First-principles data

formula	case	theory	remark	axial ZFS D_SS from the spin-spin interaction alone [MHz]	magnitude of the zero-field splitting parameter E (spin-spin contribution only) [MHz]
cubic diamond (carbon)	oxygen substitutional complexed with a magnesium substitutional, net charge +2, S = 1 spin state, roughly trigonal (C_3v)	DFT-HSE06	such values missed their lab check; not corrected for spin contamination	2294	0.00